First-principles data

Crystal; Space group; System; Functional; Remark; Result; measured
Ir₃Nb; P6₃/mmc; -; PET-OMAD-S (machine-learned potential); -; "C44 147.8 GPa; Hill-averaged Poisson ratio 0.276; longitudinal wave speed c_L in a polycrystal 5.351 km/s; transverse elastic wave velocity in the polycrystal 2.976 km/s; Debye temperature Θ_D from the average sound velocity 403.8 K"; -
InScSe₂; P3̄m1; -; DFT-r2SCAN; -; "C44 15.26 GPa; Hill-averaged Poisson ratio 0.291; longitudinal wave speed c_L in a polycrystal 3.777 km/s; transverse elastic wave velocity in the polycrystal 2.049 km/s; Debye temperature Θ_D from the average sound velocity 229.9 K"; -
MoNb₂Ta₃C₆; P3m1; -; PET-OMat-S (machine-learned potential); -; "C44 205.6 GPa; Hill-averaged Poisson ratio 0.265; longitudinal wave speed c_L in a polycrystal 6.913 km/s; transverse elastic wave velocity in the polycrystal 3.909 km/s; Debye temperature Θ_D from the average sound velocity 579.0 K"; -
Sn₂CdPb₂S₅; R3̄m; -; PET-OMat-S (machine-learned potential); -; "C44 14.05 GPa; Hill-averaged Poisson ratio 0.424; longitudinal wave speed c_L in a polycrystal 3.301 km/s; transverse elastic wave velocity in the polycrystal 1.199 km/s; Debye temperature Θ_D from the average sound velocity 138.8 K"; -
Ni2AgCu3; P4/mmm; -; EAM (force field); doubtful: it relaxed to a cell whose proportions differ from the given one's by over 8%; "C44 57.75 GPa; Hill-averaged Poisson ratio 0.346; longitudinal wave speed c_L in a polycrystal 4.274 km/s; transverse elastic wave velocity in the polycrystal 2.072 km/s; Debye temperature Θ_D from the average sound velocity 297.3 K"; -
BiZn₂SbO₆; R3̄; -; PET-OMat-S (machine-learned potential); -; "C44 45.26 GPa; Hill-averaged Poisson ratio 0.345; longitudinal wave speed c_L in a polycrystal 5.309 km/s; transverse elastic wave velocity in the polycrystal 2.586 km/s; Debye temperature Θ_D from the average sound velocity 362.4 K"; -
Cd4Zn4Se7Te; P3m1; -; Stillinger-Weber (force field); -; "C44 22.41 GPa; Hill-averaged Poisson ratio 0.298; longitudinal wave speed c_L in a polycrystal 4.159 km/s; transverse elastic wave velocity in the polycrystal 2.233 km/s; Debye temperature Θ_D from the average sound velocity 251.5 K"; -
BiZnCaSb; I4/mmm; keeping the SrZnBiSb lattice; DFT-PBEsol; -; "C44 11.99 GPa; Hill-averaged Poisson ratio 0.282; longitudinal wave speed c_L in a polycrystal 2.774 km/s; transverse elastic wave velocity in the polycrystal 1.529 km/s; Debye temperature Θ_D from the average sound velocity 167.8 K"; -
VLi₃O₄; I4̄2m; -; PET-OMat-S (machine-learned potential); -; "C44 51.09 GPa; Hill-averaged Poisson ratio 0.251; longitudinal wave speed c_L in a polycrystal 6.728 km/s; transverse elastic wave velocity in the polycrystal 3.881 km/s; Debye temperature Θ_D from the average sound velocity 577.5 K"; -
Mo2Co; I4/mcm; -; PET-OMat-S (machine-learned potential); -; "C44 106.3 GPa; Hill-averaged Poisson ratio 0.331; longitudinal wave speed c_L in a polycrystal 6.075 km/s; transverse elastic wave velocity in the polycrystal 3.054 km/s; Debye temperature Θ_D from the average sound velocity 423.2 K"; -
Mg₆Hg₂S₇Se; P3m1; -; MACE-MPA-0 (machine-learned potential); -; "C44 15.56 GPa; Hill-averaged Poisson ratio 0.355; longitudinal wave speed c_L in a polycrystal 4.524 km/s; transverse elastic wave velocity in the polycrystal 2.143 km/s; Debye temperature Θ_D from the average sound velocity 246.7 K"; -
W₂LaSiGeC; P4mm; -; PET-OMat-S (machine-learned potential); -; "C44 74.21 GPa; Hill-averaged Poisson ratio 0.265; longitudinal wave speed c_L in a polycrystal 5.192 km/s; transverse elastic wave velocity in the polycrystal 2.936 km/s; Debye temperature Θ_D from the average sound velocity 378.6 K"; -
BiIn₂NiPd; P3m1; -; PET-OMat-S (machine-learned potential); -; "C44 21.41 GPa; Hill-averaged Poisson ratio 0.384; longitudinal wave speed c_L in a polycrystal 3.213 km/s; transverse elastic wave velocity in the polycrystal 1.394 km/s; Debye temperature Θ_D from the average sound velocity 169.2 K"; -
HfNb2N; P4/nmm; -; PET-OMAD-S (machine-learned potential); -; "C44 39.34 GPa; Hill-averaged Poisson ratio 0.360; longitudinal wave speed c_L in a polycrystal 4.895 km/s; transverse elastic wave velocity in the polycrystal 2.290 km/s; Debye temperature Θ_D from the average sound velocity 313.4 K"; -
AlAuPdHf; F4̄3m; -; DFT-PBEsol; -; "C44 25.30 GPa; Hill-averaged Poisson ratio 0.456; longitudinal wave speed c_L in a polycrystal 3.845 km/s; transverse elastic wave velocity in the polycrystal 1.096 km/s; Debye temperature Θ_D from the average sound velocity 145.4 K"; -
ScPdNS; P4/mmm; -; PET-OMat-S (machine-learned potential); -; "C44 24.48 GPa; Hill-averaged Poisson ratio 0.322"; -
SiC; P3m1; -; PET-OMat-S (machine-learned potential); -; "C44 128.0 GPa; Hill-averaged Poisson ratio 0.153; longitudinal wave speed c_L in a polycrystal 11.69 km/s; transverse elastic wave velocity in the polycrystal 7.481 km/s; Debye temperature Θ_D from the average sound velocity 1106 K"; "SiC (3C, F-43m): Debye temperature = 1200 K (quoted as acoustic-phonon Debye temperature, approximate); SiC (phase not stated): Poisson's ratio = 0.17 (single crystal), longitudinal speed of sound = 12000 m/s (ceramic, sintered, typical value), transverse speed of sound = 7.6 km/s (macroscopically isotropic)"
SrLaO₂Br; I4mm; -; SevenNet-l3i5+D3(BJ) (machine-learned potential); -; "C44 1.27 GPa; Hill-averaged Poisson ratio 0.366"; -
Hg3Cd5S7Se; P3m1; -; Stillinger-Weber (force field); -; "C44 29.61 GPa; Hill-averaged Poisson ratio 0.276; longitudinal wave speed c_L in a polycrystal 4.201 km/s; transverse elastic wave velocity in the polycrystal 2.338 km/s; Debye temperature Θ_D from the average sound velocity 264.1 K"; -
Nb2Ti4Ta3; P-3m1; -; SevenNet-l3i5 (machine-learned potential); -; "C44 19.27 GPa; Hill-averaged Poisson ratio 0.455; longitudinal wave speed c_L in a polycrystal 4.100 km/s; transverse elastic wave velocity in the polycrystal 1.177 km/s; Debye temperature Θ_D from the average sound velocity 153.4 K"; -
SnZn₂SiO₆; R3; -; SevenNet-0 (machine-learned potential); -; "C44 86.67 GPa; Hill-averaged Poisson ratio 0.301; longitudinal wave speed c_L in a polycrystal 7.268 km/s; transverse elastic wave velocity in the polycrystal 3.875 km/s; Debye temperature Θ_D from the average sound velocity 594.4 K"; -
PbTe; P63/mmc; started as NiAs type; DFT-r2SCAN; -; "C44 35.46 GPa; Hill-averaged Poisson ratio 0.278; longitudinal wave speed c_L in a polycrystal 2.990 km/s; transverse elastic wave velocity in the polycrystal 1.660 km/s; Debye temperature Θ_D from the average sound velocity 167.5 K"; "PbTe (Fm-3m): Poisson's ratio = 0.26, transverse speed of sound = 1610 m/s (300 K, ultrasonic pulse-echo); PbTe (NaCl type, Fm-3m): longitudinal speed of sound = 2900 m/s, Debye temperature = 127 K (298 K, diffraction, X-ray Debye-Waller factors)"
Ru₃WNb₂Ti₂; P4mm; -; DFT-PBEsol; -; "C44 64.19 GPa; Hill-averaged Poisson ratio 0.345; longitudinal wave speed c_L in a polycrystal 5.726 km/s; transverse elastic wave velocity in the polycrystal 2.782 km/s; Debye temperature Θ_D from the average sound velocity 376.2 K"; -
Ti₂PSn; P6₃/mmc; -; PET-MAD-S 1.6 (machine-learned potential); -; "C44 111.4 GPa; Hill-averaged Poisson ratio 0.276; longitudinal wave speed c_L in a polycrystal 5.676 km/s; transverse elastic wave velocity in the polycrystal 3.156 km/s; Debye temperature Θ_D from the average sound velocity 400.2 K"; -